First-principles data

## rock-salt HfC (100) (Fm-3m, No. 225), slab: large
DFT (r2SCAN) results
Ead of O using r²SCAN: -0.09 eV

## AgCl (Cmcm)
r2SCAN+rVV10 results
density ρ: 5.05 g/cc
energy relative to the most stable decomposition products: 67 meV/atom
cohesive energy Ec: 2.83 eV atom⁻¹
lab value: AgCl (Fm-3m): cohesive energy = 533.3 kJ/mol, or 2.7636 eV per atom (enthalpy of atomisation at 298.15 K); AgCl (cerargyrite, Fm-3m): density = 5.56 g/cm³ (given as specific gravity)

## rhombohedral Ba10 Ge2 O11 (R-3m, No. 166)
r2SCAN+rVV10 results
shear elastic modulus: 37 GPa
Young's modulus E: 96 GPa

## trigonal Ga3 Ni2 (P-3m1, No. 164)
DFT (r2SCAN) results
density ρ: 7.98 g/cc
energy relative to the most stable decomposition products: -36 meV/atom
cohesive energy Ec: 3.98 eV atom⁻¹
DOS(EF): 0.26 per eV per atom

## hexagonal B9 Mg2 N9 Na4 Se16 Sn6 (P-6m2, No. 187)
r2SCAN+rVV10 results
V/N: 19.7 Å³/atom

## orthorhombic Co2 O3 (Fddd, No. 70)
r2SCAN+U results
bulk modulus: 193 GPa

## trigonal Fe2 Si1 (P-3m1, No. 164)
DFT (r2SCAN) results
V/N: 10.6 Å³/atom

## tetragonal Al2 Ca1 Se4 (I-4, No. 82)
r2SCAN+rVV10 results
shear elastic modulus: 16 GPa
Young's modulus E: 41 GPa

## rhombohedral Cd2 Cr3 Ir1 S8 (02-21) (R-3m, No. 166)
DFT (r2SCAN) results
remark: may be polar
E_surf: 0.91 J m⁻²

## Cu2WO4 (P2/c)
DFT (r2SCAN) results
net magnetization: 0.00 μ_B/atom

## trigonal Hf1 N2 Zn1 (P3m1, No. 156)
a fit to the RPA's screening (on r2SCAN's bands) results
range-separation parameter μ: 1.46 Å⁻¹

## trigonal As3 S6 Sc7 (P-31m, No. 162)
hybrid DFT (HSE06) results
calculated bandgap energy: 0.39 eV

## alluaudite-type NaCdIn2(PO4)3
r2SCAN+rVV10 results
bulk modulus: 93 GPa

## tetragonal P14 Tb15 (I4/m, No. 87)
DFT (r2SCAN) results
E_form: -1.82 eV atom⁻¹

## triclinic As2 H7 Si2 (P-1, No. 2)
the RPA on formation and cohesion (on r2SCAN's orbitals) results
remark: from grey As
energy of formation from the elements within the RPA: 0.03 eV atom⁻¹

## tetragonal Ga6 K1 Pt1 (201) (P4/mmm, No. 123)
DFT-PBEsol results
vacuum work function: 3.53 eV